Simulation summary

formula & system & theory & remark & vertical level above valence band of In0.5Ga0.5As (charge +2 to +1) [eV] & relaxation energy after the vertical transition (charge +2 to +1) [eV] & vertical level above valence band of In0.5Ga0.5As (charge +1 to +2) [eV] & relaxation energy after the vertical transition (charge +1 to +2) [eV] & mass-weighted displacement ΔQ between the charge states (+2/+1) [amu^½ Å] \\
\hline
As on Ga's site near the interface of pseudomorphic In0.5Ga0.5As on InP(001) & 8.1 Å into the In0.5Ga0.5As from interface 1, at a site bonded to 4 As & HSE & one site in one model; this method missed its lab check & 0.34 & 0.17 & 0.01 & 0.16 & 2.1 \\